DFT results

r2SCAN+rVV10 gives the reaction AsH3(g) → AsH2* + H* (dissociative adsorption) at the two atoms of one dimer (bare Ge and bare Ge) on bare Ge₀.₈₇₅Sn₀.₁₂₅(001)-2×1 surface, epitaxially strained to germanium (−1.9%) (2.56 nm² simulation cell) (remark: one random arrangement of the alloy) a new As-Ge bond length in the product of 2.44 Å and a new H-Ge bond length in the product of 1.54 Å.
r2SCAN+rVV10 predicts that the reaction AsH3(g) → AsH2* + H* (dissociative adsorption) at neighbouring atoms of two dimers in one row (bare Ge and bare Ge) on clean Si(001) 2×1 (2.36 nm² simulation cell) (remark: a state with two lone dangling bonds may have a lower, spin-polarized form) has a new As-Ge bond length in the product of 2.44 Å and a new H-Ge bond length in the product of 1.53 Å.